MnRuCo2Pb2 [P-3m1, trigonal] | r²SCAN | magnetic moment per atom: 1.05 μB per atom
K3Mn2F9 [P1] | PBE+U | magnetic moment per atom: 0.57 μB per atom
Mn3GeO4 [Cm, monoclinic], +1% axial strain in the [010] direction | rev-vdW-DF2 | magnetic moment per atom: 1.67 μB per atom
MnFeNi6 [P4/mmm, tetragonal], at 5 gigapascals | GGA-PBEsol | magnetic moment per atom: 1.18 μB per atom